Simulation summary

- non-crystalline Ga-Zn oxide of metal composition Ga:Zn = 5:1, O atom (bonded to 2 Ga and 1 Zn at 1.89 to 1.90 Å), defect-free, melt-quenched sample 2: HSE06 on r2SCAN geometries (remark: such values missed their lab check; a learned potential made the glass) C_Q(¹⁷O) 4.92 MHz